r²SCAN run on InGaZnO4 quenched into the amorphous state at 3 K ps⁻¹, O atom (bonded to 1 In, 1 Ga and 2 Zn; 3.11 Å from the defect) at interstitial H (charge -1; as a hydroxyl; nearest metals Ga at 2.4 Å, In at 2.6 Å, Ga at 2.7 Å, Ga at 2.9 Å and Zn at 3.1 Å) (remark: not checked against measurements; a learned potential made the glass; metals trap two of the electrons, and in HSE06 such forms are almost never as stable as charge +1; without the cell's charged background, about 0.2 eV higher per unit of positive charge; with the core hole its sign may differ) finished: O 1s binding energy shift in the initial-state approximation, relative to the O mean in the pristine film = 0.42 eV, initial-state ΔBE(O 1s) vs. the same atom without the defect = 0.12 eV